First-principles data

Task: estimate the transition-state theory on optB88-vdW//r²SCAN+rVV10 result for the reaction AlMe2(OiPr) → AlMe(OiPr)* + Me* (AlMe2(OiPr) = isopropoxodimethylaluminium) on bare W(110) surface (lateral cell area 1.13 nm², under 10 Pa of gas) (remark: r2SCAN+rVV10 missed its lab check on sticking probabilities; an unconfirmed saddle; with estimated vibrations).
Answer: common logarithm of the forward reaction rate coefficient (per second, from the adsorbed state) at 250 °C 12.8

Q: What does transition-state theory on rev-vdW-DF2//r²SCAN+rVV10 give for the reaction SiMe3(NMe2) → SiMe3* + NMe2* (opening one of the surface's Si-O bonds; SiMe3(NMe2) = (dimethylamino)trimethylsilane) on (101)-oriented α-cristobalite SiO2 capped with 4.9 Cl atoms per nm² of surface (lateral cell area 1.63 nm², under 10 Pa of gas) (remark: this method missed its lab check on sticking probabilities; with estimated vibrations)?
A: The common logarithm of the forward reaction rate coefficient (per second, from the adsorbed state) at 250 °C is -18.7.

Task: estimate the transition-state theory on rev-vdW-DF2//r²SCAN+rVV10 result for the reaction Ru(PhEt)(Et-chd·H)* + H2 → RuH(PhEt)(Et-chd·H)* + H* (with that H on an atom that held the fragment) on Cu2O(100) with 5.6 bridging OH per nm² (a model of copper's native oxide), carrying the product of O-H* + Ru(PhEt)(Et-chd) → O-Ru(PhEt)(Et-chd·H)* (1.43 nm² cell, gas at 10 Pa) (remark: not checked against measurements; a lower path may exist; with estimated vibrations).
Answer: common logarithm of the forward reaction rate coefficient (per second, from the adsorbed state) at 250 °C 0.8

Q: What does transition-state theory on optB88-vdW//r²SCAN+rVV10 give for the reaction HCOOH → CHO2* + H* (by C-H scission) on bare Cu(111) surface (lateral cell area 0.88 nm², under 10 Pa of gas) (remark: r2SCAN+rVV10 missed its lab check on sticking probabilities; with estimated vibrations)?
A: The common logarithm of the forward reaction rate coefficient (per second, from the adsorbed state) at 250 °C is 2.1.

Q: What does transition-state theory on rev-vdW-DF2//r²SCAN+rVV10 give for the reaction [C6H4N3]* + HfCp(NMe2)3 → NMe2* + [C6H4N3]Hf(C5H5)(NMe2)2 (HfCp(NMe2)3 = (cyclopentadienyl)tris(dimethylamido)hafnium) at a full inhibitor layer of benzotriazole (bound by benzotriazole + NH2* → C6H4N3* + NH3; 3.4 per nm²), less one molecule per cell, on a-Si3N4 with 4.3 NH2/nm² and 4.3 NH/nm² (lateral cell area 1.16 nm², under 10 Pa of gas) (remark: not checked against measurements; its edge-sharing tetrahedra may be unusually reactive; one patch of a glass that a learned potential made; the slab has a lower form; with estimated vibrations)?
A: The common logarithm of the forward reaction rate coefficient (per second, from the adsorbed state) at 250 °C is -14.8.

Q: What does transition-state theory on optB88-vdW//r²SCAN+rVV10 give for the reaction [C3H8N]* + Hf(NMe2)4 → NMe2* + [C3H8N]Hf(NMe2)3* (Hf(NMe2)4 = tetrakis(dimethylamido)hafnium) at a full inhibitor layer of trimethylamine (bound by NMe3 → C3H8N* + ½ H2; 3.2 per nm²), less one molecule per cell, on bare Ru(0001) surface (lateral cell area 1.57 nm², under 10 Pa of gas) (remark: not checked against measurements; from a constrained structure, not a true saddle; with estimated vibrations)?
A: The common logarithm of the forward reaction rate coefficient (per second, from the adsorbed state) at 250 °C is -0.8.

Task: estimate the transition-state theory on HSE06-D3(BJ)//r²SCAN+rVV10 result for the reaction MoCp2H2 → MoH(C5H5)2* + H* (MoCp2H2 = bis(cyclopentadienyl)dihydridomolybdenum) on amorphous Al2O3 surface bearing 7.2 OH groups per nm² (lateral cell area 1.11 nm², under 10 Pa of gas) (remark: r2SCAN+rVV10 missed its lab check on sticking probabilities; one patch of a glass that a learned potential made; the slab has a lower form; with estimated vibrations).
Answer: common logarithm of the forward reaction rate coefficient (per second, from the adsorbed state) at 250 °C -7.5

Task: estimate the transition-state theory on rev-vdW-DF2//r²SCAN+rVV10 result for the reaction MoOCl4 → MoOCl3* + Cl* at a full inhibitor layer of butylphosphonic acid (bound by BuPO3H2 → PC4H10O3* + ½ H2; 5.9 per nm²) on bare Mo(110) surface (lateral cell area 1.54 nm², under 10 Pa of gas) (remark: not checked against measurements; each molecule is taken to wait as the bound ion; from a constrained structure, not a true saddle; the adsorbed precursor is ionized, so this holds only at about one per cell; with estimated vibrations).
Answer: common logarithm of the forward reaction rate coefficient (per second, from the adsorbed state) at 400 °C -42.3

Q: What does transition-state theory on optB88-vdW//r²SCAN+rVV10 give for the reaction Ru(chd)(CO)3 → C9H7O3Ru* + H* (by C-H scission, on the surface's metal atoms; Ru(chd)(CO)3 = tricarbonyl(1,3-cyclohexadiene)ruthenium) at a full inhibitor layer of butylphosphonic acid (bound by BuPO3H2 → PC4H10O3* + ½ H2; 5.6 per nm²) on clean TiN(100) (lateral cell area 1.78 nm², under 10 Pa of gas) (remark: not checked against measurements; a surface atom is drawn up, over an unknown barrier; from a constrained structure, not a true saddle; its electronic state is in doubt; with estimated vibrations)?
A: The common logarithm of the forward reaction rate coefficient (per second, from the adsorbed state) at 250 °C is -79.6.

Q: What does transition-state theory on HSE06-D3(BJ)//r²SCAN+rVV10 give for the reaction HfCl4 → HfCl3* + Cl* at a full inhibitor layer of trimethoxy(phenyl)silane (bound by SiPh(OMe)3 + H* → SiC8H11O2* + CH4O; 2.5 per nm²) on amorphous HfO2 with 6.7 OH per nm² (1.19 nm² cell, gas at 10 Pa) (remark: not checked against measurements; an unconfirmed saddle; one patch of a glass that a learned potential made; with estimated vibrations)?
A: The common logarithm of the forward reaction rate coefficient (per second, from the adsorbed state) at 250 °C is -7.1.

Task: estimate the transition-state theory on rev-vdW-DF2//r²SCAN+rVV10 result for the reaction Hf(NMe2)4 → C8H23HfN4* + H* (by C-H scission; Hf(NMe2)4 = tetrakis(dimethylamido)hafnium) at a full inhibitor layer of acetylacetone (enol) (bound by Hacac → C5H7O2* + ½ H2; 2.4 per nm²) on bare Pt(111) (1.67 nm² cell, gas at 10 Pa) (remark: not checked against measurements; with estimated vibrations).
Answer: common logarithm of the forward reaction rate coefficient (per second, from the adsorbed state) at 250 °C 7.2

Q: What does transition-state theory on HSE06-D3(BJ)//r²SCAN+rVV10 give for the reaction PCl3 → PCl2* + Cl* on H-capped germanium (100)-(2×1) surface, one H on each atom of the dimers (lateral cell area 1.28 nm², under 10 Pa of gas) (remark: r2SCAN+rVV10 missed its lab check on sticking probabilities; a lower path may exist; a structure isn't fully relaxed; other bonds change too; the saddle may be that of another motion; with estimated vibrations)?
A: The common logarithm of the forward reaction rate coefficient (per second, from the adsorbed state) at 250 °C is -9.9.